Compound; Space group; System; experimental value; Method; Remark; Result
Nb3B2; No. 127; -; -; r²SCAN+SOC; -; density of states within about 0.4 eV of the Fermi energy 0.291 states/eV per atom
K2MoO3S; No. 2; F_S center, substitution level 1/4; -; r²SCAN+D3(BJ); -; "cell spin magnetic moment 1 μB; maximum site-projected spin moment 0.368 μB"
Cd3ZnHg2O6; C2/m; -; -; r2SCAN; -; conduction-band effective mass 0.59 m_e
KFe2Se3; Cmcm; -; -; PET-OMat-S (machine-learned potential); -; formation enthalpy -0.56 eV/atom
Ag14MnAu; No. 2; -; -; PET-OMat-S (machine-learned potential); -; formation enthalpy 0.01 eV/atom
α-lithia; -; -; a = 4.611 Å (anti-fluorite, 298 K); HSE06; -; lattice parameter a 4.567 angstrom
Fe5Si3; Im-3m; -; Fe5Si3 (Mn5Si3 type, P63/mcm): ordered moment 1.55 μB (for Fe, other of two inequivalent Fe sites); r2SCAN; -; "density of states within about 0.4 eV of the Fermi energy 0.413 states/eV per atom; spin polarization around the Fermi energy 73.80 %; maximum site-projected spin moment 2.766 μB"
La2FeCoCGe2; No. 8; -; -; PBEsol; -; formation enthalpy -0.62 eV/atom
Y2Ni2Te; No. 187; neutral V_Ni center (site 1 of 2), 35-site supercell; -; HISS; -; density of states within about 0.4 eV of the Fermi energy 0.550 states/eV per atom
BeCdZnTe3; No. 156; -; -; PBEsol; -; "hole conductivity effective mass (directional harmonic mean) 0.251 m_e; isotropic shear modulus μ (Hill approximation) 21.83 GPa; Hill-averaged Young's modulus 56.95 GPa; c11 77.98 GPa; c12 31.62 GPa"
BaLaAgS3; No. 11; (010)-oriented surface, d_slab = 4.2 Å; -; vdW-DF2; doubtful: it includes the strain energy of another functional's geometry; surface energy per unit area 0.51 J/m^2
Zr3In2Al; No. 123; -; -; HSE06; -; density of states within about 0.4 eV of the Fermi energy 0.508 states/eV per atom
ZrPd7As2; No. 139; Ta_Zr center, substitution level 1/5; -; r2SCAN; -; "lattice parameter a 4.049 angstrom; length of lattice vector c 20.06 angstrom; mean distance between the dopant and its 12 nearest neighbours 2.793 angstrom; per-atom volume change ΔV/V0 -0.325 %"
Ti3GaC; No. 127; -; -; PBEsol; without LO-TO splitting; top zone-centre optical mode 710 cm^-1
La2Pd2Sn; P4/mbm; (101) surface, 12.2 Å film; -; HSE06; -; theoretical E_gap 0.00 eV
CsSbF4; C2; (100) surface, 15.1 Å film; -; LDA; -; surface energy per unit area 0.21 J/m^2
SrRuIrGa2; No. 119; (100)-oriented surface, d_slab = 6.4 Å; -; r²SCAN+SOC; doubtful: it includes the strain energy of another functional's geometry; surface energy per unit area 1.58 J/m^2
mercuric sulfide; No. 31; (100)-oriented surface, d_slab = 3.8 Å; bulk HgS (P3121): band gap 2.1 eV (red form); HSEsol; -; theoretical direct band gap 1.873 eV
HgZn2S3; No. 160; -; -; SevenNet-0 (machine-learned potential); -; "isotropic shear modulus μ (Hill approximation) 21.69 GPa; Hill-averaged Young's modulus 57.99 GPa; c11 89.32 GPa; c12 47.16 GPa; c13 39.02 GPa; c33 104.1 GPa"
Nb2CrMn; No. 123; neutral V_Mn center, 32-site supercell; -; SCAN+rVV10; -; density of states within about 0.4 eV of the Fermi energy 0.772 states/eV per atom
CuAsTe3; No. 36; (010)-oriented surface, d_slab = 9.3 Å; -; MACE-MPA-0 (machine-learned potential); -; surface energy per unit area 0.17 J/m^2
ZrTa2; No. 194; -; -; PBEsol; -; theoretical E_gap 0.00 eV
Cs2ThIBr5; No. 107; -; -; HSE06; -; formation enthalpy -2.01 eV/atom
Tl2HgSiSe4; No. 121; neutral Si_Hg center, 32-atom supercell, elemental reference states; -; LDA; doubtful: it includes the strain energy of another functional's geometry; E_f 0.66 eV